Calculated properties

Hf_1 on clean AlN(10-10) by r²SCAN+rVV10 (remark: this method missed its lab check on metal adatoms; the adatom is metastable, as it's lower once it enters or rearranges the surface) → adatom binding energy relative to the free atom (negative = bound) -4.991 eV
[MnI(H2O)5]+ in water, octahedral, sextet by ωB97M-V/SMD//B3LYP-D4 with no outer waters → highest occupied MO energy -8.678 eV, LUMO energy level (E_LUMO, potentially a diffuse state) 0.382 eV, solvation energy from a continuum solvent model -356.7 kJ mol⁻¹, electric dipole moment with respect to the center of mass 17.55 D
atomic I adsorbed on Al-terminated θ-CuAl2(001) precovered with 6.2 C2H5 per nm², 1.46 nm² cell by r²SCAN+rVV10//rev-vdW-DF2 (remark: the same calculation in rev-vdW-DF2 missed its lab check on clean surfaces; the surface itself rearranges; the layer has a lower arrangement that the search missed) → adsorption energy (negative values indicate binding) -2.05 eV, change in adsorption energy relative to the clean surface (positive = weaker binding) 0.93 eV
transition state of the gas-phase silylation Ti(N(CH3)2)2Cl2 + Si2H6 → Ti(N(CH3)2)(SiH3)Cl2 + SiH3N(CH3)2, singlet path by ωB97X-D3(BJ) → breaking Ti–N bond length 2.11 Å, Mayer bond order of the breaking Ti–N bond 0.49, length of the Si-Si bond being cleaved 2.46 Å, Mayer BO (Si-Si, breaking) 0.66, Ti···Si separation in the nascent bond 2.85 Å, MBO of the forming Ti–Si bond 0.41
Si (elemental silicon), point defect Cl_i, charge 0, spin 1/2, about C2 symmetry, nucleus: Si with 4 Si at 2.34 to 2.36 Å, 5.43 Å from the atom with the most spin, mean of 2 alike by PBEsol on HSE06 geometries (remark: the cell is far too small for this state; sensitive to the k-mesh; the isotropic part lacks core polarization) → A_iso(²⁹Si) -17.5 MHz, ²⁹Si dipolar hyperfine coupling T (A∥ = a_iso + 2T) -0.74 MHz
reaction Ir(CH2CH)(C2H4)(acac)* → Ir(CH2CH)(acac)* + C2H4* on Ir(100), acac: acetylacetonate by RPBE//rev-vdW-DF2 (remark: DFT didn't follow the whole path) → activation barrier relative to the adsorbed reactant 0.64 eV
short-circuited Mo(110)/Pca2_1-ZrO2(001)/Mo(110) heterostructure, 8 cation planes thick, bcc Mo strained to fit the film, abrupt single-domain model, polarization counted from cubic fluorite, with 1/2 N added for each outermost cation at its top interface, polarized toward the top interface by RPBE on r²SCAN+rVV10 geometries (remark: the same calculation in HSE06 missed its lab check) → Schottky barrier for electrons ΦBn (P away from the contact) 1.19 eV, electron SBH at the interface on the head side of the polarization vector 0.73 eV, hole injection barrier at the electrode from which the polarization points away 2.78 eV, depth of the valence-band maximum below the electrode Fermi level (P toward the interface) 3.23 eV
α-cristobalite SiO2(101) surface with 4.9 single silanol groups per nm², band of the O-H stretch of weakly hydrogen-bonded OH bonded to Si (2 modes per cell) at the reacting site before the step O-HfCl3* + MeNH2 → O-HfCl2(NHMe)* + HCl (earlier: HfCl4 binds at O-H and loses Cl as HCl), 1.6 nm² cell by GGA-PBEsol → average length of the stretching bonds 0.978 Å
amorphous In-Ga oxide (In:Ga = 1:2), H atom (of a hydroxyl; nearest O at 0.974 and 2.04 Å; its O has Ga at 1.85 Å (which has 4 O), In at 2.15 Å (6 O)) at interstitial H (charge +1; as a hydroxyl; nearest metals Ga at 2.4 Å, In at 2.6 Å, In at 2.7 Å, In at 3.0 Å and Ga at 3.1 Å) by LAK on r²SCAN geometries (remark: such values missed their lab check, which had only other elements; a learned potential made the glass) → ²H NMR quadrupolar coupling parameter C_Q 0.263 MHz, EFG asymmetry parameter η 0.10
hydroxylated wurtzite ZnO(0001) surface with 5.6 OH per nm² in bridge sites, surface O atom (bonded to H and 2 Zn; accepting an H bond from O; 0.2 Å above the adsorbate-free surface's top heavy atom) beside the adsorbed product of the step O-InEt2* + H2O → O-InEt(OH)* + C2H6 (earlier: InEt3 binds at O-H and loses Et as C2H6), coverage 0.92 per nm² by r²SCAN ΔSCF on r²SCAN+rVV10 geometries (remark: its lab check passed, but had no case like this; the slab has an unscreened polarization field; the product may have lower forms) → final-state contribution to the O 1s core-level shift relative to the substrate peak 1.02 eV
surface reaction (CH3)3CNH2* → CH3C(CH2)(CH3)NH2* + H* on the (0001) face of ruthenium at an initial methylcyclopentadienyl (MeCp) coverage of 1.9 nm⁻², 1.59 nm² cell by harmonic transition-state theory on RPBE//rev-vdW-DF2 (remark: any barrier to entering the layer is left out; may be too fast, as any rise to the separated fragments isn't counted) → log10 of the reactive sticking probability at 300 °C, assuming no blocking by the layer -14.4
reaction 1/2 [CoCl2]2(g) + 5/4 Si2H6(g) → CoSi2(s) + 1/2 SiCl4(g) + 15/4 H2(g) by ωB97M(2) with measured sublimation enthalpies and rev-vdW-DF2's formation energy of the solid (remark: the same calculation in ωB97M-V missed its lab check) → 298 K reaction enthalpy -3.75 eV